- C49 HfGe2, (110) facet, thickness t = 11.0 Å: r²SCAN (remark: doubtful) density of states within about 0.2 eV of the Fermi energy 0.317 states/eV per atom
- AuBi, (10-10) film, with a thickness of about 12 Å: GGA-PBEsol density of states within about 0.2 eV of the Fermi energy 0.404 states/eV per atom
- Ti4AlSiN2 (P-6m2, #187), (11-20) facet, thickness t = 7.4 Å: HSE12s density of states within about 0.2 eV of the Fermi energy 0.431 states/eV per atom
- SrPd2P4, (100) film, ~10 Å thick, indexed on the ordered crystal's axes, outermost P replaced by Sb: BEEF-vdW (remark: doubtful) density of states within about 0.2 eV of the Fermi energy 0.170 states/eV per atom
- CoSe (R-3m, #166), sheet, layer count 1: r²SCAN+rVV10 density of states within about 0.2 eV of the Fermi energy 0.810 states/eV per atom
- ordered Ta0.5Nb0.5W2 (P-3m1, #164), (11-20) facet, thickness t = 9.0 Å: r²SCAN density of states within about 0.2 eV of the Fermi energy 0.661 states/eV per atom
- Sc2CuGa2 (C2/m, #12), (010) facet, thickness t = 8.2 Å: GGA-PBEsol density of states within about 0.2 eV of the Fermi energy 0.882 states/eV per atom
- V8Ir (I4/mmm, #139): HSEsol density of states within about 0.2 eV of the Fermi energy 0.858 states/eV per atom
- Rb2NaRuF6 (Fm-3m, #225): r²SCAN+D3(BJ) density of states within about 0.2 eV of the Fermi energy 0.799 states/eV per atom, spin polarisation in the vicinity of the Fermi level -100 %, largest on-site spin moment 0.702 μ_B
- MgYPt2Si2 (P-3m1, #164), (11-20) facet, thickness t = 6.3 Å: HSE06 (remark: doubtful) density of states within about 0.2 eV of the Fermi energy 0.396 states/eV per atom
- Ag3Sn (Imm2, #44), (100) facet, thickness t = 7.8 Å: HSE06 density of states within about 0.2 eV of the Fermi energy 0.267 states/eV per atom
- RhInBi (F-43m), (110) surface, 20.5 Å film: LDA density of states within about 0.2 eV of the Fermi energy 0.498 states/eV per atom
- V5MoFe4 (P4/mmm, #123): GGA-PBEsol density of states within about 0.2 eV of the Fermi energy 1.101 states/eV per atom, spin polarisation in the vicinity of the Fermi level 49.15 %, Voigt–Reuss–Hill shear modulus 77.41 GPa, aggregate Young's modulus Y (VRH) 209.2 GPa, elastic tensor component C11 349.1 GPa, elastic tensor component C12 197.0 GPa
- LuCo2Ge2 (I4/mmm, #139), (100) facet, thickness t = 7.7 Å: MS-B86bl density of states within about 0.2 eV of the Fermi energy 0.735 states/eV per atom
- TiMoAl2 (Imm2, #44), (010) facet, thickness t = 10.5 Å: r²SCAN density of states within about 0.2 eV of the Fermi energy 0.648 states/eV per atom
- Zr6AlAs2, (10-10) film, ~13 Å thick, indexed on the ordered crystal's axes, outermost Zr replaced by Sc: HSE06 density of states within about 0.2 eV of the Fermi energy 0.509 states/eV per atom
- SrLaAuGe (F-43m, #216): r²SCAN+SOC density of states within about 0.2 eV of the Fermi energy 0.132 states/eV per atom
- Ag5Cu2 (I4/mmm, #139): GGA-PBEsol density of states within about 0.2 eV of the Fermi energy 0.278 states/eV per atom, Voigt–Reuss–Hill shear modulus 37.37 GPa, aggregate Young's modulus Y (VRH) 102.2 GPa, elastic tensor component C11 180.8 GPa, elastic tensor component C12 85.32 GPa, elastic tensor component C13 120.0 GPa
- CaPt2GaSn (P4/nmm, #129): GGA-PBEsol density of states within about 0.2 eV of the Fermi energy 0.534 states/eV per atom
- V5Ru2Fe (I4/mmm, #139), (100) facet, thickness t = 4.1 Å: HISS density of states within about 0.2 eV of the Fermi energy 0.530 states/eV per atom
- B2 ScZn (Pm-3m): GGA-PBEsol density of states within about 0.2 eV of the Fermi energy 0.970 states/eV per atom, mean Fermi speed 3.388 10⁵ m/s
- BaAu3Si (R3m, #160): LDA density of states within about 0.2 eV of the Fermi energy 0.304 states/eV per atom
- CoCu5Sn6 (R-3, #148), (11-20) facet, thickness t = 10.6 Å: HSE03 (remark: doubtful) density of states within about 0.2 eV of the Fermi energy 0.494 states/eV per atom
- Sr2MgNiIn6 (P-3m1, #164), (10-10) facet, thickness t = 6.0 Å: r²SCAN (remark: doubtful) density of states within about 0.2 eV of the Fermi energy 0.609 states/eV per atom